Simulation summary

Y4Ni4In (space group C2/m) was studied in DFT-r2SCAN, where its reflectance (450 nm) equals 54 %, its reflectance (550 nm) equals 57 %, its reflectance (633 nm) equals 60 % and its reflectance (650 nm) equals 60 %.
Within DFT-r2SCAN, tetragonal ScIrGa<sub>4</sub>Al (space group P4/mmm) is found to have a reflectance (450 nm) of 49 %, a reflectance (550 nm) of 55 %, a reflectance (633 nm) of 58 % and a reflectance (650 nm) of 59 %.
Within DFT-r2SCAN, ErSi2 (space group P6/mmm) is found to have a reflectance (450 nm) of 64 %, a reflectance (550 nm) of 69 %, a reflectance (633 nm) of 71 % and a reflectance (650 nm) of 71 %.
Within DFT-r2SCAN, monoclinic Y<sub>3</sub>Ni<sub>4</sub>Cu<sub>2</sub> (space group C2/m) is found to have a reflectance (450 nm) of 55 %, a reflectance (550 nm) of 58 %, a reflectance (633 nm) of 59 % and a reflectance (650 nm) of 59 %.
Sc4Pd2CuGa (space group R-3m) was studied in DFT-r2SCAN, where its reflectance (450 nm) equals 30 %, its reflectance (550 nm) equals 35 %, its reflectance (633 nm) equals 44 % and its reflectance (650 nm) equals 44 %.
hexagonal LaHg<sub>2</sub> (space group P6/mmm) was studied in DFT-r2SCAN, where its reflectance (450 nm) equals 45 %, its reflectance (550 nm) equals 59 %, its reflectance (633 nm) equals 67 % and its reflectance (650 nm) equals 67 %.
Within DFT-r2SCAN, tetragonal Mg<sub>2</sub>HfPd<sub>9</sub> (space group P4/mmm) is found to have a reflectance (450 nm) of 64 %, a reflectance (550 nm) of 64 %, a reflectance (633 nm) of 52 % and a reflectance (650 nm) of 51 %.
Within DFT-r2SCAN, YMgPtAg (space group F-43m) is found to have a reflectance (450 nm) of 32 %, a reflectance (550 nm) of 55 %, a reflectance (633 nm) of 68 % and a reflectance (650 nm) of 70 %.